At the r²SCAN+D3(BJ) level, Hf2ZrSnS8 in P-1 (C2/m order) shows a calculated electronic band gap of 1.0 eV.

According to HSE06, Ga3 O12 Sc3 W1 in R3 has a calculated electronic band gap of 4.9 eV.

According to SG4, C1 Fe2 La1 Si2 Y1 in Cm has a calculated electronic band gap of 0.0 eV.

At the MGGAC level, aluminum titanate (Al2TiO5) in Pnnm ((010) in-plane biaxial strain of +3%, no out-of-plane cell relaxation) shows a calculated electronic band gap of 4.5 eV.

According to r2SCAN, IrO2 in Pa-3 (at 10 GPa) has a N(E) within ~0.4 eV of E_F of 0.606 states/eV per atom.

At the TASK level, Ge2 Pb1 S3 in P-3m1 shows a calculated minimum direct energy gap of 0.488 eV.

At the HSE06 level, Br5 Cl1 Ge1 Rb2 in I4mm (+0.8% (001) biaxial strain) shows a lattice parameter a of 7.586 angstrom, a c of 10.49 angstrom, a D_calc of 3.733 g/cc, an average distance from each atom to its closest neighbor of 2.724 angstrom, a shortest Ge–neighbor distance in the first coordination shell of 2.294 angstrom and a distance from germanium to the furthest atom in its first coordination sphere of 2.487 angstrom.

According to PBEsol, Ge1 Pb1 Pt10 in Pmmm has an E_form of -0.1 eV/atom.